Computed values

CsKTe3 (Cmc21, #36); PBE; hole effective mass (harmonic mean over directions) 0.977 m0; G_VRH 6.04 GPa; E_VRH 15.35 GPa; polycrystalline Poisson's ratio ν (Hill average) 0.270; polycrystalline longitudinal sound velocity 2.129 km/s
Cu2InGaO4 (P-3m1, #164); PBE (remark: doubtful); hole effective mass (harmonic mean over directions) 3.073 m0
SnPtS4 (P2/m, #10); LDA (VWN); hole effective mass (harmonic mean over directions) 0.452 m0
WMoO6 (Pm, #6); r²SCAN (remark: doubtful); hole effective mass (harmonic mean over directions) 1.743 m0
Sb4S3Se3 (P21/m, #11); r²SCAN; hole effective mass (harmonic mean over directions) 0.829 m0
Zn7CdS4Se3Te (Pm, #6); PBE; hole effective mass (harmonic mean over directions) 0.285 m0; mixing energy relative to Cd8S4Se3Te and Zn8S4Se3Te in the Pm structure 11.50 meV/atom
SnGe2N4 (P21/m); PBE (remark: doubtful); hole effective mass (harmonic mean over directions) 5.781 m0
Hf2ZrTiS8 (P2/m), sheet, 2 layers; vdW-DF-C09; hole effective mass (harmonic mean over directions) 0.221 m0
Zn4Te3Se (P-43m); PBE; hole effective mass (harmonic mean over directions) 0.179 m0; G_VRH 23.49 GPa; E_VRH 60.19 GPa; maximum phonon frequency at Γ (simulation cell) 177.4 cm^-1; mixing energy relative to ZnTe and ZnSe in the F-43m structure 15.82 meV/atom
MgCdZn4O6 (Cm); LDA; hole effective mass (harmonic mean over directions) 0.442 m0; mixing energy relative to MgZn2O3 and CdZn2O3 in the Cmc21 structure 7.643 meV/atom
Hg2In3GaSe8 (C2, #5); r²SCAN; hole effective mass (harmonic mean over directions) 0.279 m0; mixing energy relative to HgIn2Se4 and HgGa2Se4 in the I-4 structure 2.790 meV/atom
Tl2O (R-3m, #166), two-dimensional (2D) nanosheet, 1 monolayer; PBE+D3(BJ); hole effective mass (harmonic mean over directions) 0.224 m0
Li2TaSbO6 (R-3, #148); PW91; hole effective mass (harmonic mean over directions) 2.314 m0
TiGe2O6 (C2, #5); r²SCAN (remark: doubtful); hole effective mass (harmonic mean over directions) 4.044 m0
BN (P-6m2, #187), two-dimensional (2D) nanosheet, thickness of 2 layers; non-SCC DFTB+LJ (tight binding); hole effective mass (harmonic mean over directions) 0.643 m0
Tl3Al2GaSe5Te (Cm); PBE+D3(BJ); hole effective mass (harmonic mean over directions) 0.143 m0; G_VRH 14.60 GPa; E_VRH 36.90 GPa; maximum phonon frequency at Γ (simulation cell) 383.1 cm^-1; mixing energy relative to Tl3Ga3Se5Te and Tl3Al3Se5Te in the Cm structure -10.93 meV/atom; polycrystalline Poisson's ratio ν (Hill average) 0.263
SnBiSbTe4 (R3m, #160); PBE+rVV10L (remark: doubtful: the gap is so narrow that the bands may be inverted); hole effective mass (harmonic mean over directions) 0.075 m0
MgZn2CdO4 (Pm, #6); PBEsol+U; hole effective mass (harmonic mean over directions) 0.649 m0
Cs2SnCl6 (I4/mmm, #139); LDA (remark: doubtful); hole effective mass (harmonic mean over directions) 1.795 m0
ScInSi2O7 (C2, #5); r²SCAN; hole effective mass (harmonic mean over directions) 2.436 m0
BaCaHf2O6 (I-42m, #121); r²SCAN (remark: doubtful); hole effective mass (harmonic mean over directions) 1.360 m0
BaPbZr2O6 (P4/mmm, #123); mBJ (remark: doubtful); hole effective mass (harmonic mean over directions) 0.687 m0
BiSbSTe2 (R3m, #160), two-dimensional (2D) nanosheet, thickness of 2 layers; PBE+D3(BJ); hole effective mass (harmonic mean over directions) 0.801 m0
LiGaS2 (P-3m1); PBE+D3(BJ); hole effective mass (harmonic mean over directions) 0.524 m0